HSE06 gives Ba2BiCoO6 (I4/mmm) a theoretical electronic band gap of 1.55 eV.
r²SCAN gives KLiF2 (P4_12_12) a volume per atom of 14.2 Å³/atom.
HSE06 gives TlTaO2I2 (P4/mmm) a theoretical smallest direct gap of 2.44 eV.
r²SCAN predicts that Sr2TiReO6 (I4/m) has a mass per unit volume of 6.87 g/cm3 and a cohesion energy of 6.18 eV/atom.
PBE predicts that Cs2PdAs2 (Cmcm) has a net magnetic moment μ of 0.00 μB per atom.
r²SCANh gives Ag5CuPt2O8 (C2/m) a net magnetic moment μ of 0.00 μB per atom.
PBE predicts that ThGeO4 (I41/amd) (no spin) has a mass per unit volume of 6.95 g/cm3 and a cohesion energy of 6.52 eV/atom. Measurements on ThGeO4 (zircon (β), I41/amd) find a density of 7.08 g/cm³ (directly measured density).
r²SCAN gives Na3VO4 (P-43n) a net magnetic moment μ of 0.00 μB per atom.
PBE predicts that Al2V2O(BO3)3 (P321) has a net magnetic moment μ of 0.29 μB per atom.
r²SCAN predicts that CsFe2(PO4)2 (Pmc2_1) has a theoretical electronic band gap of 0.00 eV.
r²SCAN predicts that Gd4N3H2F (R3m) has a site magnetic moment (max.) of 6.90 μB, a μ_0M of 2.41 T and a lowest energy among non-FM spin configurations, referenced to FM of 0.0 meV per magnetic atom.
r²SCAN+rVV10 predicts that UO2(OH)2·H2O (Pnc2) (no spin) has a formation energy from the elements of -1.91 eV/atom. When UO3(H2O)2 (schoepite) is measured, the formation enthalpy is -1826.1 kJ/mol (298.15 K, recommended weighted average, solution calorimetry).
r²SCAN+rVV10 predicts that CePO (Cmce) has a formation energy from the elements of -2.50 eV/atom.
r²SCAN+U gives MnPO4 (I-4) a mass per unit volume of 3.15 g/cm3 and a decomposition energy (negative if stable) of 81 meV per atom. In the lab, MnPO4 (purpurite, Pnma) shows a density of 3.4 g/cm³.
r²SCAN+rVV10 gives NiO2 (Cmce) a net magnetic moment μ of 0.00 μB per atom.
r²SCAN predicts that K2LiBO3 (C2) has a mass per unit volume of 2.47 g/cm3, a decomposition energy (negative if stable) of 83 meV per atom and a cohesion energy of 4.72 eV/atom. Measurements on it find a density of 2.42 g/cm³ (single crystal, directly measured density).
r²SCAN gives Gd3AuO4F2 (P-1) a volume per atom of 15.2 Å³/atom.
PBE predicts that YHSe (P6_3/mmc) has a formation energy from the elements of -1.43 eV/atom.
r²SCAN gives Y3GaC (Pm-3m) a mass per unit volume of 5.06 g/cm3, a cohesion energy of 5.17 eV/atom and an electronic density of states at the Fermi level N(E_F) of 0.07 per eV per atom.
r²SCAN gives BaCo2Se2 (I4/mmm) a theoretical electronic band gap of 0.00 eV.
rev-vdW-DF2 predicts that Rb2PtI6 (Fm-3m) has a formation energy from the elements of -0.80 eV/atom.
HSE06 predicts that Hg3Cl2 (I4/mmm) has a theoretical electronic band gap of 2.44 eV.
r²SCAN gives Fe3GeTe2 (P6_3/mmc) a mass per unit volume of 6.77 g/cm3, a decomposition energy (negative if stable) of 33 meV per atom, a cohesion energy of 3.81 eV/atom and an electronic density of states at the Fermi level N(E_F) of 0.42 per eV per atom. In the lab, it shows a density of 7.3 g/cm³ (hexagonal, calculated from X-ray cell).
r²SCAN+rVV10 predicts that Na2IrO4 (P21/c) (remark: the magnetic order is undecided) has a site magnetic moment (max.) of 0.88 μB, a μ_0M of 0.00 T, an abs(P(E_F)) of 0.0 % and a lowest energy among non-FM spin configurations, referenced to FM of -1.2 meV per magnetic atom.